DFT results

Formula, System, Functional, Remark, Result
amorphous HfO2 with 6.7 OH per 100 Å² of surface, "tetraisopropoxohafnium adsorbed, surface cell area 2.39 nm²", r²SCAN+rVV10, one patch of a glass that a learned potential made, "change in the cell's dipole moment on adsorption (positive if its positive end points outward) 0.24 e Å; zero-point correction to the adsorption energy 0.08 eV; harmonic entropy of adsorption (250 °C, 1 bar) -299 J/(mol K)"
bare (100) face of TiN, "reaction [C6H6O3P]* + Ru(tmm)(CO)3 → [C6H6O3P]Ru(tmm)(CO)2* + CO (Ru(tmm)(CO)3 = tricarbonyl(trimethylenemethane)ruthenium) at a full inhibitor layer of phenylphosphonic acid (bound by PhPO3H2 → PC6H6O3* + ½ H2; 4.5 per nm²), surface cell area 1.78 nm²", rev-vdW-DF2//r²SCAN+rVV10, "not checked against measurements; from a constrained structure, not a true saddle", transition-state energy (relative to the separated reactants) 5.49 eV
α-cristobalite SiO2(101) with 4.9 Cl per nm², "reaction Cl* + MoOCl4 → MoOCl5* (bound by one of its O in the place of that Cl), 1.63 nm² cell, gas at 10 Pa", transition-state theory on rev-vdW-DF2//r²SCAN+rVV10, this method missed its lab check on sticking probabilities; with estimated vibrations, "Arrhenius activation energy of the reaction from the adsorbed state (250 °C) 1.31 eV; log10 of the rate constant of the reaction from the adsorbed state in s⁻¹ (250 °C) -1.3; log10 of the reverse rate constant in s⁻¹ (250 °C) 2.0; log10 of the forward rate per site in s⁻¹, ignoring the reverse reaction (250 °C) -11.1"
clean W(110) surface, "reaction AlEt3 → AlEt2* + Et* (AlEt3 = triethylaluminium) at a full inhibitor layer of butanethiol (bound by BuSH → C4H9S* + ½ H2; 6.1 per nm²), 1.48 nm² surface unit cell, gas-phase pressure of 10 Pa", transition-state theory on rev-vdW-DF2//r²SCAN+rVV10, "not checked against measurements; from a constrained structure, not a true saddle; the final products' energy is unknown; with estimated vibrations", "log10 of the net rate per site in s⁻¹, ignoring competing reactions (150 °C) -58.2; log10 of the net rate per site in s⁻¹, ignoring competing reactions (250 °C) -47.7; log10 of the net rate per site in s⁻¹, ignoring competing reactions (350 °C) -40.6"